DFT results

Calculations on Ba1 Ga1 Ge1 (No. 187) with HSE06 yield a density of states within about 0.4 eV of the Fermi level of 0.392 states/eV per atom. With mBEEF, we obtain for a neutral Nb-on-Ta antisite in Ta2Nb5 (C2/m) (28-atom cell) a density of states within about 0.4 eV of the Fermi level of 1.358 states/eV per atom. Calculations on a neutral magnesium-on-palladium antisite in Au5 Mg1 Pd2 (No. 55) (periodic cell with 32 atoms) with HSE06 yield a density of states within about 0.4 eV of the Fermi level of 0.228 states/eV per atom. Calculations on C1 N3 V2 W2 (No. 42) with AM05 yield a density of states within about 0.4 eV of the Fermi level of 0.307 states/eV per atom. With GGA-PBEsol, we obtain for Bi1 Sb3 Se1 Te5 (No. 44) a density of states within about 0.4 eV of the Fermi level of 0.612 states/eV per atom. With r2SCAN-L, we obtain for a neutral Mg-on-Pd antisite (site 3 of 5) in MgZr3Pd12 (P4/mmm) (32-atom cell) a density of states within about 0.4 eV of the Fermi level of 0.191 states/eV per atom. Calculations on sulfur-site phosphorus (site 2 of 4) in Hf2 S2 Se1 Te1 (No. 1) (substituted fraction x = 1/8) with optB88-vdW yield a density of states within about 0.4 eV of the Fermi level of 0.228 states/eV per atom. Calculations on Mg15 Sc1 (No. 187) with HSE06 yield a density of states within about 0.4 eV of the Fermi level of 0.402 states/eV per atom. Calculations on Mg5 Sb1 (No. 65) with HSE06 yield a density of states within about 0.4 eV of the Fermi level of 0.346 states/eV per atom. With LDA, we obtain for a neutral zirconium-on-copper antisite in Cu1 Ni4 Zr1 (No. 216) (periodic cell with 24 atoms) a density of states within about 0.4 eV of the Fermi level of 0.689 states/eV per atom. With HISS, we obtain for a neutral Ru-on-Ga antisite (5-fold site) in LaRuNiGa2 (P4/nmm) (30-atom cell) a density of states within about 0.4 eV of the Fermi level of 0.451 states/eV per atom. With r2SCAN+rVV10, we obtain for a neutral Sc-on-Al antisite (6-fold site) in Sc3CoAl5 (Amm2) (36-atom cell) a density of states within about 0.4 eV of the Fermi level of 0.505 states/eV per atom. With HSE06, we obtain for VO (vanadium(II) oxide) (No. 129) a density of states within about 0.4 eV of the Fermi level of 0.464 states/eV per atom. Calculations on ruthenium-site cobalt in Mo1 Ni1 Ru2 (No. 123) (substituted fraction x = 1/16) with r2SCAN+rVV10 yield a density of states within about 0.4 eV of the Fermi level of 0.714 states/eV per atom, a spin polarisation near the Fermi level of 3.46 %, a net spin moment of the cell of 2.116 μB and a largest spin moment on one atom of 1.699 μB. With HSE06, we obtain for Ni5 Sc4 Zn1 (No. 123) a density of states within about 0.4 eV of the Fermi level of 0.456 states/eV per atom. With HSE06, we obtain for a neutral aluminum-on-scandium antisite in Al1 Sc2 Y1 (No. 123) (periodic cell with 32 atoms) a density of states within about 0.4 eV of the Fermi level of 0.914 states/eV per atom.